Calculated properties

crystal	symmetry	method	bulk over shear modulus	longitudinal sound speed [km/s]	transverse sound speed [km/s]	mean sound speed [km/s]	Debye temperature [K]	minimum lattice thermal conductivity [W/(m K)]
Ca3Ta2O8	I41/a	r2SCAN meta-GGA	2.10	5.99	3.23	3.61	455	1.2